DFT results

We ran MACE-MPA-0 (machine-learned potential) on HfZr2Nb6Mo3 (space group Cmmm, #65) and found that its formation energy per atom is -0.01 eV atom⁻¹.